hexagonal HfCo2Ga (P6_3/mmc, hexagonal), W substitutional on Hf, 25% W-doped; r²SCAN; N(E) within ~0.4 eV of EF 0.990 states/eV per atom
tetragonal Hf2Al (I4/mcm, tetragonal); HSE; N(E) within ~0.4 eV of EF 0.717 states/eV per atom
tetragonal MgHf12Al3 (P4/mmm, tetragonal), neutral Mg-on-Al antisite (site 1 of 2), 32-atom host supercell; r²SCAN; N(E) within ~0.4 eV of EF 0.754 states/eV per atom
orthorhombic WMoGe4 (Cmmm, orthorhombic); HSE; N(E) within ~0.4 eV of EF 0.129 states/eV per atom